Calculated properties

MgCdGe2P4 in No. 82, light: 520, lifetime: 1, gap: HSE06, bands: semilocal by a photovoltaic cell's simulation (drift-diffusion, with HSE06's gap and AMSET on r2SCAN's bands) -> monochromatic cell efficiency η at 520 nm 57.8 %, open-circuit voltage (V_OC) at a laser wavelength of 520 nm 1.67 V, short-circuit current per unit incident power under 520 nm laser illumination 399 mA/W, fill factor (FF) under a 520 nm laser 87 %
2H-WTe2 by a photovoltaic cell's simulation (drift-diffusion, with HSE06's gap and AMSET on r2SCAN's bands) -> monochromatic cell efficiency η at 520 nm 20.2 %, fill factor (FF) under a 520 nm laser 77 %, short-circuit current per unit incident power under 520 nm laser illumination 419 mA/W, open-circuit voltage (V_OC) at a laser wavelength of 520 nm 0.63 V
BiSe2 in No. 12 by a photovoltaic cell's simulation (drift-diffusion, with HSE06's gap and AMSET on r2SCAN's bands) -> monochromatic cell efficiency η at 520 nm 13.2 %, fill factor (FF) under a 520 nm laser 71 %, short-circuit current per unit incident power under 520 nm laser illumination 419 mA/W, open-circuit voltage (V_OC) at a laser wavelength of 520 nm 0.45 V